[DFT (PBEsol)] Al₂DySi₂ [P3̄m1] (remark: not the ground state): density of states within about 0.2 eV of the Fermi level = 1.464 states/eV per atom, spin polarisation near the Fermi level = -86.40 %, largest spin moment on one atom = 4.627 μB
[DD-r2SCANH] NbCa₃N₃ [Cmcm], oxygen atom occupying a nitrogen lattice site (6-fold site), 1 in 12: theoretical gap between filled and empty levels = 0.000 eV
[DFT (PBEsol)] Al₅Ga₃P₈ [Amm2], tin atom occupying a gallium lattice site (site 2 of 2), 1 in 6 (remark: doubtful): substitution energy = 1.58 eV
[hybrid DFT (HSE06)] Pt2In3 [P-3m1], Fe substituting for In (6-fold site), 1 in 18: density of states within about 0.4 eV of the Fermi level = 0.224 states/eV per atom, spin polarisation near the Fermi level = -11.72 %, net spin moment of the cell = 3.726 μB, largest spin moment on one atom = 3.569 μB
[hybrid DFT (HSE06)] (101̄1) HgAs₂ surface [P3̄m1], 8.4 Å film: theoretical band gap = 0.00 eV
[DFT (PBEsol)] InBaP [P4/nmm]: density of states within about 0.2 eV of the Fermi level = 0.282 states/eV per atom, shear modulus (Hill average) = 17.83 GPa, Young's modulus (Hill average) = 45.63 GPa, elastic constant C11 = 60.01 GPa, elastic constant C12 = 32.09 GPa, elastic constant C13 = 9.18 GPa
[TASK] YPd2Sn, (110) film, about 7 Å thick, with Au for the outermost Pd: density of states within about 0.2 eV of the Fermi level = 0.364 states/eV per atom
[DFT (r2SCAN)] (110) Zn₄Ag₃Co surface [P4/mmm], 6.0 Å film: mean distance to the nearest neighbour = 2.623 Å, distance between the film's outermost nuclei = 4.199 Å, shortest distance between two atoms = 2.426 Å